At the PET-OMat-S (machine-learned potential) level, tetragonal Al4 Co1 Ni1 Ru2 (P4mm, no. 99) shows a shear modulus (Hill average) of 95.57 GPa, a Young's modulus (Hill average) of 242.7 GPa, an elastic constant C11 of 257.6 GPa, an elastic constant C12 of 135.5 GPa, an elastic constant C13 of 125.3 GPa and an elastic constant C33 of 297.1 GPa.
According to DFT (PBEsol), tetragonal Ca2 Ge1 Si1 Sr2 (P4̄m2, no. 115) has a shear modulus (Hill average) of 19.81 GPa, a Young's modulus (Hill average) of 49.75 GPa, an elastic constant C11 of 58.99 GPa, an elastic constant C12 of 29.38 GPa and an elastic constant C13 of 13.44 GPa.
According to SevenNet-0+D3(BJ) (machine-learned potential), monoclinic C₁₀H₂F₂O₂S₂ (C2/c, no. 15) has a shear modulus (Hill average) of 3.06 GPa, a Young's modulus (Hill average) of 8.20 GPa and a Poisson's ratio (Hill average) of 0.342.
At the Stillinger-Weber (force field) level, Hg2Zn4SeTe5 (P3m1) shows a shear modulus (Hill average) of 18.31 GPa, a Young's modulus (Hill average) of 48.95 GPa, an elastic constant C11 of 72.25 GPa, an elastic constant C12 of 36.77 GPa, an elastic constant C13 of 37.10 GPa and an elastic constant C33 of 85.39 GPa.